Computed values

When UC5O6N2H2 [C2/c] is calculated with r2SCAN+rVV10, the E_f is -1.2 eV/atom.
We ran vdW-DF3-opt2 on HgGa2Se2 [R-3m, no. 166] and found that its E_f is -0.4 eV/atom.
We ran vdW-DF3-opt2 on Pb2Bi2Te5 [P-3m1, no. 164] and found that its E_f is -0.2 eV/atom. Measurements on it find a formation enthalpy of -225 kJ/mol.
We ran r2SCAN meta-GGA on Sr2RhHfO6 [C2/m] and found that its E_f is -2.8 eV/atom.